Calculated properties

Crystal	System	Theory	Shortest Sc–C bond length, q = +4 [Å]	Scandium displacement from the lattice site in the +4 charge state [Å]	Shortest Sc–C bond length, q = +3 [Å]	Scandium displacement from the lattice site in the +3 charge state [Å]	Shortest Sc–C bond length, q = +2 [Å]	Scandium displacement from the lattice site in the +2 charge state [Å]
4H-CSi	Sc at the C position, Wyckoff 2b site, 4-fold coordinated by Si, mean neighbour distance 1.88 Å	DD-RSH-CAM	2.16	1.54	2.17	1.54	2.18	1.54